Calculated properties

Formula, Case, Theory, Remark, ¹⁷O quadrupolar coupling constant C_Q [MHz]
InGaZnO₄ (amorphous), "O atom (bonded to 2 In and 2 Zn; 3.82 Å from the defect) at interstitial H (charge +1; as a hydroxyl; nearest metals Zn at 2.4 Å, Zn at 2.5 Å, Zn at 2.6 Å, In at 2.7 Å and Zn at 2.9 Å)", HSE06 on r2SCAN geometries, such values missed their lab check; a learned potential made the glass; includes a lasting rearrangement of the glass, 2.03